Computed values

near-interfacial interstitial C in a stack of nitrided SiO2 on the polar faces of 4H-SiC, 0.6 Å into the amorphous SiO2 from interface 2, the C face, (000-1), of 4H-SiC against nitrided SiO2, bonded to 1 C + 3 Si at charge +2, bonded to 1 C + 2 Si at charge -4 / TASK (remark: one site in one model; includes a wider rearrangement of the stack; its depth differs with its charge; the same calculation in HSE06 missed its lab check) / defect level (+2/0) above EV of 4H-SiC 0.12 eV